formula & system & functional & remark & total energy of the corresponding bulk phase relative to the bulk m-phase (P21/c) [meV per cation] \\
\hline
unsupported 5-cation-layer ZrO$_{2}$ (111) slab cleaved from the cubic Fm-3m phase & bare, held to its symmetry & r2SCAN+rVV10 & not checked against measurements & 138.1 \\
substrate-free Hf$_{0.5}$Zr$_{0.5}$O$_{2}$ film with a thickness of 5 cation layers, cut parallel to the (111) plane of the polar Pca21 crystal & polar axis c, Hf and Zr in alternate planes, with 2 H2O taken up on each face per 45 Å² cell & PBEsol on r2SCAN+rVV10 geometries & not checked against measurements & 55.2 \\
substrate-free HfO$_{2}$ film with a thickness of 6 cation layers, cut parallel to the (100) plane of the polar Pca21 crystal & polar axis c, with 2 NH3 taken up on each face per 25 Å² cell & LDA on r2SCAN+rVV10 geometries & not checked against measurements & 48.6 \\